With r²SCAN, we obtain for CaNiCu2 (R3m) a D(E_F) of 0.44 per eV per atom.